[r2SCAN+D4] In₅Ag₃ (#38) (remark: doubtful): electronic DOS in a window of about ±0.2 eV centered on the Fermi energy = 0.274 states/eV per atom
[PBE+rVV10L] MoHf₂CN₂ (#156), -1.5% biaxial strain parallel to (0001): electronic DOS in a window of about ±0.2 eV centered on the Fermi energy = 0.342 states/eV per atom, E_strain = 7.365 meV/atom, mean biaxial stress (tension positive) = -6.929 GPa
[DFT-PBE] AlNiMn (#194), +2% uniaxial deformation along [11̄00]: electronic DOS in a window of about ±0.2 eV centered on the Fermi energy = 0.650 states/eV per atom, spin polarisation in the vicinity of the Fermi level = -41.65 %, maximum local spin moment = 2.998 μ_B, E_strain = 3.143 meV/atom, uniaxial tensile stress (negative in compression) = 4.001 GPa
[rev-vdW-DF2] AuInB₂C₂ (#164), lattice parameters set to LiAuB₂C₂ values: electronic DOS in a window of about ±0.2 eV centered on the Fermi energy = 0.194 states/eV per atom
[DFT-PBEsol] PbHgAuAs₂ (#8), lattice parameters set to AuHgPbP₂ values: electronic DOS in a window of about ±0.2 eV centered on the Fermi energy = 0.341 states/eV per atom
[revPBE] TiVSi₂ (#47): electronic DOS in a window of about ±0.2 eV centered on the Fermi energy = 0.695 states/eV per atom, average vF = 3.643 10⁵ m/s
[DFT-PBEsol] SnCdTe2 (R-3m), +1.12% shear strain between [0001] and [11-20]: electronic DOS in a window of about ±0.2 eV centered on the Fermi energy = 0.275 states/eV per atom, average vF = 6.534 10⁵ m/s, E_strain = 0.302 meV/atom, shear stress = 0.295 GPa
[DFT (r2SCAN)] WAs (#109), lattice parameters set to TaAs values: electronic DOS in a window of about ±0.2 eV centered on the Fermi energy = 0.640 states/eV per atom, average vF = 4.009 10⁵ m/s
[DFT (r2SCAN)] Pb₂CGe (#115): electronic DOS in a window of about ±0.2 eV centered on the Fermi energy = 0.275 states/eV per atom
[DFT-PBEsol] NbN (#186): electronic DOS in a window of about ±0.2 eV centered on the Fermi energy = 0.297 states/eV per atom, average vF = 3.532 10⁵ m/s
[DFT-PBE] HfTiB2 (P21/m), -0.5% biaxial strain in the (001) plane: electronic DOS in a window of about ±0.2 eV centered on the Fermi energy = 0.505 states/eV per atom, E_strain = 1.015 meV/atom, mean biaxial stress (tension positive) = -2.278 GPa
[DFT-PBEsol] LaHf3Bi5 (P-62m): electronic DOS in a window of about ±0.2 eV centered on the Fermi energy = 0.538 states/eV per atom
[RPBE] AgNiBiBr (R3m), at 4.5 GPa: electronic DOS in a window of about ±0.2 eV centered on the Fermi energy = 0.573 states/eV per atom, average vF = 3.905 10⁵ m/s
[DFT-PBE] MoSiC2 (P63mc): electronic DOS in a window of about ±0.2 eV centered on the Fermi energy = 0.357 states/eV per atom
[SCAN] PdIr₂ (#139), +1.6% biaxial strain parallel to (001): electronic DOS in a window of about ±0.2 eV centered on the Fermi energy = 1.075 states/eV per atom, average vF = 4.487 10⁵ m/s, E_strain = 10.05 meV/atom, mean biaxial stress (tension positive) = 7.143 GPa
[DFT (r2SCAN)] Ti3Pt (Pm-3n): electronic DOS in a window of about ±0.2 eV centered on the Fermi energy = 1.151 states/eV per atom
[LDA (VWN)] Cd₂RhMn (#225): electronic DOS in a window of about ±0.2 eV centered on the Fermi energy = 0.659 states/eV per atom, average vF = 4.349 10⁵ m/s, spin polarisation in the vicinity of the Fermi level = -30.35 %, maximum local spin moment = 3.683 μ_B
[RPBE] ZnAgLa₂Sb₄ (#115), -3% biaxial strain parallel to (001): electronic DOS in a window of about ±0.2 eV centered on the Fermi energy = 0.234 states/eV per atom, E_strain = 16.37 meV/atom, mean biaxial stress (tension positive) = -3.271 GPa
[DFT-PBEsol] CdAgMg₂ (#225), under uniaxial strain of +2% in the [111] direction, other dimensions fixed: electronic DOS in a window of about ±0.2 eV centered on the Fermi energy = 0.280 states/eV per atom, average vF = 12.53 10⁵ m/s, E_strain = 2.518 meV/atom, uniaxial tensile stress (negative in compression) = 2.368 GPa
[rev-vdW-DF2] WTaSe₄ (#187), +1.5% uniaxial deformation along [112̄0]: electronic DOS in a window of about ±0.2 eV centered on the Fermi energy = 0.419 states/eV per atom
[rVV10] RuTiCa₂O₆ (#123), lattice parameters set to Sr₂TiRuO₆ values: electronic DOS in a window of about ±0.2 eV centered on the Fermi energy = 0.361 states/eV per atom, spin polarisation in the vicinity of the Fermi level = 25.00 %
[DFT (LDA)] AlWTi (#42), -2.4% uniaxial deformation along [010]: electronic DOS in a window of about ±0.2 eV centered on the Fermi energy = 0.836 states/eV per atom
[DFT (r2SCAN)] NiFe (Pm-3m): electronic DOS in a window of about ±0.2 eV centered on the Fermi energy = 1.317 states/eV per atom, average vF = 3.134 10⁵ m/s, spin polarisation in the vicinity of the Fermi level = -78.92 %, maximum local spin moment = 3.098 μ_B [experimental value: Fe0.5Ni0.5 (alloy, Fm-3m): ordered moment 2.6 μB (for Fe, neutron diffraction and magnetometry)]
[WC+SOC] RuNi (#123): electronic DOS in a window of about ±0.2 eV centered on the Fermi energy = 1.315 states/eV per atom, average vF = 3.803 10⁵ m/s